Computed values

PBEsol with the coupling to phonons gives TiIn (P4/mmm) a Sommerfeld coefficient of 4.53 mJ/(mol K²).

PBEsol with the coupling to phonons predicts that Zr2PdH2 (zirconium palladium hydride) (I4/mmm) has a Sommerfeld coefficient of 10.21 mJ/(mol K²).